Q: What does PBE give for the (110) surface of SnGe (F-43m) (4.3 Å film, hydrogen-capped)?
A: The surface energy relative to the bulk and H2 molecules is 0.291 J/m².

Q: What does PBE give for P substituting for O (next to 3 Ni) in Ni3Zn2O8 (P63mc) (1 in 16) (remark: doubtful: the moment doesn't fit the electron count, so bands are partly filled on this k-mesh)?
A: The net spin moment of the cell is 6.442 μB and the largest spin moment on one atom is 0.770 μB.

Q: What does PBE give for monoclinic Fe3Ni2(100) surface (C2/m, monoclinic) (11.6 Å film)?
A: The net moment is 1.89 μB per atom.

Q: What does PBEsol give for tetragonal AsBaFe2P(100) surface (I4mm, tetragonal) (3.8 Å film)?
A: The surface energy is 1.36 J/m².

Q: What does GFN1-xTB (tight binding) give for neutral V_Si (site 1 of 7) in monoclinic CGe4Si7 (Cm, monoclinic) (36-atom cell)?
A: The density of states within about 0.4 eV of the Fermi level is 0.241 states/eV per atom.

Task: estimate the PET-MAD-S 1.6 (machine-learned potential) result for rhombohedral Al2As4Ga3Sb(11-20) surface (R3m, rhombohedral) (4.1 Å film).
Answer: surface energy 0.55 J/m²

Q: What does PBE give for tetragonal ordered GaAs0.2Sb0.8(100) surface (I-4m2, tetragonal) (4.3 Å film)?
A: The mean distance to the nearest neighbour is 2.591 Å, the distance between the film's outermost nuclei is 2.969 Å and the shortest distance between two atoms is 2.428 Å.

Task: estimate the revPBE result for neutral V_C in antiperovskite CInLa3 (40-atom cell).
Answer: density of states within about 0.4 eV of the Fermi level 0.760 states/eV per atom